| Crystal | Case | Method | Remark | NQCC C_Q for ¹⁷O [MHz] |
|---|---|---|---|---|
| InGaZnO4 with an amorphous structure | O atom (bonded to 1 In, 1 Ga and 1 Zn at 1.93 to 2.07 Å), defect-free, quenched sample 5 | LAK on r2SCAN geometries | such values missed their lab check; a learned potential made the glass; the sign means little, as η is near 1 | -2.85 |